Simulation summary

r²SCAN run on defect chalcopyrite Ga₂CdSe₄ finished: E_form = -0.75 eV per atom
PBEsol run on GaAlO3 (R-3), Si substituting for Ga, 25% Si finished: unit cell dimension a = 4.902 Å, cell length c = 13.07 Å, average distance from the dopant site to its 6 nearest neighbors = 1.832 Å, volumetric strain based on volume per atom = -0.754 %
rSCAN run on HfSTe, nanosheet finished: electron affinity = 4.69 eV
HSE06@PBE run on CdZnMgO₃ (#8) finished: calculated electronic band gap = 2.45 eV
PBE run on Ga₃Al₃As₄Sb₂ (#8) finished: density = 4.483 g/cm3, mean nearest-neighbour distance = 2.518 Å, unit cell dimension a = 7.231 Å, unit-cell parameter b = 12.52 Å, cell length c = 7.231 Å, lattice parameter β (conventional cell) = 109.5 deg
PBE run on Al₄InP₃As₂ (#160) finished: vt (polycrystal) = 3.455 km/s, Debye temperature (elastic) = 402.3 K
r²SCAN run on SnC (#58), As at the Sn position, dopant: As, 25% finished: electronic density of states near the Fermi level (within about 0.4 eV) = 0.232 states/eV per atom
r²SCAN run on LaBC (#107) finished: unit cell dimension a = 4.067 Å, cell length c = 6.901 Å
HSEsol run on GaInBP₃ (112̄0) (#156), t_film = 7.5 Å finished: calculated electronic band gap = 1.52 eV
r2SCANh run on Nb₂Br₅Cl₃ (#8) finished: calculated electronic band gap = 1.70 eV
PET-MAD-S 1.6 (machine-learned potential) run on ZrMgSb₂ (112̄0) (#166), t_film = 4.0 Å finished: specific surface energy = 0.64 J/m^2
PBE run on InScN₂ (#123) (remark: doubtful) finished: directional harmonic mean hole mass ⟨1/mh*⟩⁻¹ = 0.532 m_e